Calculated properties

distorted bare cubic TaN(100) surface, inhibitor layer of bis(dimethylamino)dimethylsilane (bound by SiMe2(NMe2)2 → SiC4H12N* + C2H6N*), 1.54 nm² cell
functional: rev-vdW-DF2//r²SCAN+rVV10
remark: r2SCAN+rVV10 missed its lab check on layers' densities and losses; its electronic state is in doubt
incremental reaction energy per molecule from 0 to 0.6 molecules per nm²: -2.25 eV